Simulation summary

With ωB97X-D3(BJ), we obtain for the gas-phase abstraction Rh(EtCp)(CO)2 + F → Rh(cyclo[C(CHCH3)CHCHCHCH])(CO)2 + HF a Hirshfeld charge q(Rh) in the first product of 0.21 e, a length of the newly formed F–H bond in the second product of 0.93 Å, a Mayer bond index for the F-H bond formed in the second product of 0.97 and a Hirshfeld partial charge q(F) in the second product of -0.22 e.